Simulation summary

bilayer of BiTeI (Te-Bi-I from the bottom) on BiTeI (I-Bi-Te from the bottom) sliding from AcB CbA to AcB AcB stacking, stacking listed bottom to top, anions in uppercase by r2SCAN+rVV10 (remark: not checked against measurements) => peak interlayer shear stress (out of AcB AcB stacking) 385 MPa
SnS₂-supported ZrSSe layer (S-Zr-Se bottom to top) under the AbC AcB → AbC BaC sliding transition, atomic planes listed from the bottom, A/B/C for anions, layers strained to share one in-plane unit cell by DFT-LDA (remark: not checked against measurements) => ideal interlayer shear strength for sliding from AbC BaC stacking 503 MPa